Simulation summary

Compound  Case  Functional  Doublet energy relative to the quartet state [kJ mol⁻¹]
gaseous Co(acac)(OOH)  acac: acetylacetonate  ωB97M-V//ωB97X-D3(BJ)  31.7